Computed values

We ran DFT-LDA on Lu3LaN4 (Pm-3m, No. 221) and found that its V/N is 14.0 A^3/atom.
We ran DFT-LDA on a (11-20)-oriented Sn2CGe surface (R3m, No. 160) (3.9-Å-thick slab) and found that its calculated smallest valence-to-conduction band gap at the same k-point is 0.604 eV.
When HfZrGeSiO8 (Pmmm, No. 47) is calculated with DFT (PBE), the V/N is 11.1 A^3/atom.
When the (110) surface of Y2Sc3N5 (I4/mmm) (9.3 Å film) is calculated with r2SCAN meta-GGA (remark: doubtful: it includes the strain energy of another functional's geometry), the surface formation energy is 1.05 J m-2.
When Ca4Sb2Se (P-6m2, No. 187) is calculated with rSCAN (remark: doubtful: it includes the strain energy of another functional's geometry), the enthalpy of formation is -1.36 eV atom⁻¹.
When a neutral Pb interstitial in BaPbTi2O6 (P4mm) (30-atom cell, from the pure elements) is calculated with rVV10 (remark: doubtful: it includes the strain energy of another functional's geometry), the defect formation energy is 8.72 eV.
When the V_C^0 defect (site 1 of 2) in Si2CGe (P3m1, No. 156) (32-atom supercell) is calculated with DFT-LDA (remark: doubtful), the N(E) within ~0.4 eV of EF is 0.205 states/eV per atom.
When a (010)-oriented Al2Ba3Si2 surface (Immm, No. 71) (10.2-Å-thick slab) is calculated with r2SCAN meta-GGA, the calculated band gap is 0.00 eV.